{"formula": "amorphous In-Zn-O with In:Zn = 5:1", "case": "O atom (bonded to 2 In and 2 Zn at 1.95 to 2.26 Å), quenched, defect-free, sample ID 1", "xc": "LAK on r2SCAN geometries", "remark": "such values missed their lab check; a learned potential made the glass", "¹⁷O quadrupolar coupling constant C_Q [MHz]": 3.12}